formula & symmetry & system & functional & remark & result \\
\hline
Al$_2$AsSb & P3m1, #156 & - & DFT-PBEsol & - & volume 26 Å³ per atom \\
NiCu$_2$Zn & P4/mmm, #123 & neutral Zn on the Ni site, supercell of 32 atoms & DFT-PBE & - & mean outward shift of the defect site's first shell of neighbours 0.031 Å; largest shift of a host atom 0.065 Å \\
SiO$_2$ & C2, #5 & H atom occupying an O lattice site (site 4 of 5), 1 out of 16 & LAK & - & net spin moment of the cell 1 μB; largest spin moment on one atom 0.215 μB \\
Nb4CN2 & I-4m2 & (100) surface, 4.4 Å film & DFT-PBE & - & work function 3.0 eV \\
SnGeSi$_4$O$_{12}$ & C2, #5 & - & HSE06@PBE & - & calculated band gap 5.7 eV \\
Ga$_5$Al$_2$Sb$_7$ & Imm2, #44 & neutral vacant Al site, supercell of 28 atoms & DFT-PBEsol & doubtful & net spin moment of the cell 0.170 μB; largest spin moment on one atom 0.025 μB \\
CoSnO$_3$ & R$\bar{3}$, #148 & - & DFT-PBE & - & density 6.397 g/cm³; mean distance to the nearest neighbour 2.062 Å; lattice constant a 5.348 Å; lattice constant c 14.19 Å; mean distance from Sn to its 6 nearest neighbours 2.115 Å \\
Al$_2$Pd$_3$ & I4/mmm, #139 & neutral vacant Pd site (14-fold site), 25-atom supercell, Al-rich conditions & DFT-PBE & - & formation energy 0.4 eV \\
SnGe$_3$Te$_4$ & Cm, #8 & - & DFT-r2SCAN & - & hole mass (harmonic mean over directions) 0.179 m_e \\
ScInO3 & R-3 & (0001) surface, 9.5 Å film & DFT-HSE06 & - & ionization energy 7.4 eV \\
AlGaN$_2$ & P3m1, #156 & - & HSE06@PBE & - & calculated smallest direct gap 3.870 eV \\
rhombohedral Bi$_2$Se$_3$ & - & freestanding sheet, 3 ML & PBE+D3 & - & electron affinity 5.1 eV \\